Simulation summary

Zr$_3$CrAl$_2$C$_2$ (space group P$\bar{3}$m1), in the Zr$_3$NbAl$_2$C$_2$ lattice
functional: GGA-PBEsol
computed VBM–CBM gap: 0.00 eV

CrFeIr2 (space group Pmmm), +3% biaxial strain in the (001) plane
functional: r²SCAN
net magnetic moment μ: 1.49 μB/atom